Within r2SCAN, Zn on the Al site (12-fold site) in intermetallic ZrRhAl$_{5}$ (space group P4/mmm) (2.5% Zn) is found to have an average DOS within approximately ±0.4 eV of the Fermi level of 0.280 states/eV per atom.
Within rVV10, Sr on the Nb site in 1T-niobium diselenide (space group P$\bar{3}$m1) (1 in 9) is found to have a ΔE$_{sub}$ of 0.19 eV.
V3Mo2Cr4 (space group P-3m1) was studied in r2SCAN, where its average volume per atom equals 12.9 Å^3/atom.
Within PBEsol, a neutral vacant Nb site (site 2 of 2) in ZrNb$_{2}$N$_{3}$ (zirconium niobium nitride) (space group R32) (48-atom cell, from the pure elements) is found to have an E$_{f}$ of 1.42 eV.
Within TM, In3Ga2P4Sb (space group Cm) is found to have a theoretical lowest direct bandgap of 0.537 eV.
A (100)-oriented surface of HfNiSi$_{2}$ (hafnium nickel silicide) (space group P4/nmm) (14.6 Å film) was studied in HSE06, where its theoretical E$_{g}$ equals 0.00 eV.
Within PBEsol, a (001)-oriented surface of La$_{4}$YSe$_{5}$ (lanthanum yttrium selenide) (space group I4/m) (6.0 Å film) is found to have a surface energy σ of 0.53 J/m2.
A neutral Au vacancy in Zr2PdAu (space group P4/mmm) (32-atom cell, from the pure elements) was studied in PBEsol, where its E$_{f}$ equals 2.50 eV.
Within r²SCAN+rVV10, Nb$_{2}$Sn$_{2}$Te$_{5}$SSe$_{2}$ (space group Cm) is found to have a crystallographic density D$_{x}$ of 6.033 g/cc, a mean distance to the closest neighbouring atom of 2.680 Å, a unit cell dimension a of 12.81 Å, a b-axis lattice constant of 7.468 Å, a lattice constant c of 9.550 Å and a β (conventional cell) of 131.1 deg.
The neutral point defect V_As in Y4GaAsS2 (space group #10) (supercell of 32 atoms) was studied in HSE06, where its average DOS within approximately ±0.4 eV of the Fermi level equals 0.264 states/eV per atom.
Within PBEsol+DMFT, a neutral vacant O site (2-fold site) in FeBiO$_{4}$ (iron bismuth oxide) (space group I4$_{1}$md) (36-atom cell) is found to have a maximum long-time d-shell magnetic moment in the paramagnetic phase of 4.553 Bohr magnetons and a maximum instantaneous local moment of a d shell of 4.601 Bohr magnetons.
The (100) surface of GaAl4PSb4 (space group Imm2) (6.4 Å film) was studied in HSE06, where its ionization potential (IP) equals 5.45 eV.